the reaction Ru(acac)3(g) + 45/16 Al(CH3)3(g) → Ru(s) + 45/16 Al(acac)(CH3)2(g) + 3/8 CHCCHCO(g) + 9/4 CH4(g), acac: acetylacetonate; RPBE//rev-vdW-DF2 (remark: this method missed its lab check, putting depositions too far uphill); electronic reaction energy -6.30 eV; reaction free energy with each gas at 1 bar (200 °C) -7.07 eV; reaction free energy with each gas at 1 bar (300 °C) -7.23 eV; reaction free energy with each gas at 1 bar (400 °C) -7.39 eV
gallium vacancy near the interface of SiO2 with the (1-100) surface of GaN, 3.4 Å from interface 2 on the GaN side, site with 4 N neighbors; hybrid DFT (HSE06) (remark: one site in one model; this method missed its lab check); vertical level above valence band of GaN (charge 0 to -1) 2.02 eV; relaxation energy after the vertical transition (charge 0 to -1) 0.50 eV; vertical level above valence band of GaN (charge -1 to 0) 0.93 eV; relaxation energy after the vertical transition (charge -1 to 0) 0.59 eV; mass-weighted displacement ΔQ between the charge states (0/-1) 2.3 amu^½ Å
ScF3(100) at its fivefold site, reaction Sc* + THF(g) → Sc(THF)* at a top Sc atom (originally bonded to 5 F), 1.62 nm² cell; rev-vdW-DF2//r²SCAN+rVV10 (remark: not checked against measurements; includes a rearrangement of the surface); reaction energy of the ligand's uptake -1.62 eV
hexagonal CdSe, Bi-for-Se substitution, Δμi = 0 for all elements, relative to the elemental phases; rev-vdW-DF2 with HSE06 band edges (remark: not checked against measurements); formation energy with Fermi level in mid gap 2.72 eV; most stable charge with Fermi level in mid gap 0.00 e